Sb2Se2Te (R3m), Si substituting for Se (6-fold site), 1 in 14; HSE06+D3(BJ) (remark: doubtful: it includes the strain energy of another functional's geometry); substitution energy E_sub: 2.26 eV
HfZr3S6Se2 (P2/m); r2SCAN+rVV10; formation energy from the elements: -1.80 eV per atom
Zr2Nb (P4/nmm), neutral zirconium antisite on the niobium site, Nb-rich environment, 24 atoms per supercell; r2SCAN+SOC (remark: doubtful: it includes the strain energy of another functional's geometry); ΔEf: 0.21 eV
Fe2Ir5Ni2 (C2/m), (001) face, 11.1 Å thick; DFT (LDA) (remark: not the ground state); density of states within about 0.2 eV of the Fermi energy: 1.282 states/eV per atom; near-EF spin polarization: -1.97 %; maximum atom-resolved spin moment: 2.925 μB
Zr8Ir3Rh3Co2 (Cm); r2SCAN+rVV10; formation energy from the elements: -0.73 eV per atom
Fe2CoPt2Ni (P4mm), (110) face, 5.6 Å thick; DFT (r2SCAN); magnetization M: 1.69 Bohr magnetons per atom
PdAl5 (I4/mcm); BEEF-vdW; density of states within about 0.4 eV of the Fermi energy: 0.288 states/eV per atom
ZrV3N4 (Pm-3m); DFT (r2SCAN); volumetric mass density: 6.435 g/cm³; average nearest-neighbor distance: 2.131 Å; unit cell dimension a: 4.262 Å; mean Zr–neighbor distance (6 nearest neighbors): 2.131 Å; mean V–neighbor distance (6 nearest neighbors): 2.131 Å
BeZnTe2 (P-4m2), neutral beryllium antisite on the tellurium site, simulation box of 32 atoms; hybrid DFT (HSE06); theoretical max. energy gap near EF: 0.800 eV; theoretical energy separation between the highest filled and lowest empty states: 0.800 eV; net magnetic moment of the simulation cell (spin only): 2 μB; maximum atom-resolved spin moment: 0.435 μB
CuCdZn2O4 (P3m1); TPSS; density of states within about 0.4 eV of the Fermi energy: 0.356 states/eV per atom; near-EF spin polarization: -49.03 %; maximum atom-resolved spin moment: 0.573 μB
ScPt2Zn3 (P6/mmm), neutral scandium vacancy, 36-site supercell, all Δμ = 0 relative to the elemental phases; DFT (PBEsol); ΔEf: 4.22 eV
Pb2CdSn3S6 (P-1); DFT (PBEsol); unit cell dimension a: 4.098 Å; lattice parameter b: 8.187 Å; lattice constant c: 9.099 Å